Simulation summary

Ag$_4$K$_4$Rb$_4$AsP$_3$ (space group Cm, monoclinic)
functional: HSE06 hybrid DFT
calculated band gap E$_g$: 1.84 eV

Mg3HfNi4 (space group P4/mmm), (110) surface, 6.5 Å film
functional: HISS
calculated band gap E$_g$: 0.00 eV

OsRb$_2$O$_2$F$_4$ (space group C2/m, monoclinic)
functional: HSE06 hybrid DFT
calculated band gap E$_g$: 3.22 eV

Bi$_2$Ca$_2$SrBaS (space group Fmm2, orthorhombic)
functional: r2SCAN meta-GGA
calculated band gap E$_g$: 1.01 eV

Ti$_2$N$_2$O(010) slab (space group Cmc2$_1$, orthorhombic), 6.0 Å film
functional: DFT-LDA
calculated band gap E$_g$: 2.12 eV

Al$_4$CrHf(001) slab (space group Pmma, orthorhombic), 13.1 Å film
functional: PBEsol+DMFT
calculated band gap E$_g$: 0.00 eV

Cu4P4As7N (space group P1)
functional: DFT (PBEsol)
calculated band gap E$_g$: 0.00 eV

Zr$_2$Hf$_2$N$_3$(001) slab (space group C2/m, monoclinic), 10.8 Å film
functional: r2SCAN+D3(BJ)-ATM
calculated band gap E$_g$: 0.00 eV

NiPt$_2$Co(11-20) slab (space group R-3m, rhombohedral), 8.0 Å film
functional: r2SCAN meta-GGA
calculated band gap E$_g$: 0.00 eV

NbTa$_3$C$_2$N$_2$(11-20) slab (space group P-6m2, hexagonal), 7.4 Å film
functional: r2SCAN meta-GGA
calculated band gap E$_g$: 0.00 eV

LiO$_2$(001) slab (space group Pbca, orthorhombic), 11.0 Å film
functional: HSE06 hybrid DFT
calculated band gap E$_g$: 2.03 eV

SiSe (space group C2/m)
functional: DFT-LDA
remark: doubtful: it relaxed to a cell whose proportions differ from the given one's by over 8%
calculated band gap E$_g$: 0.00 eV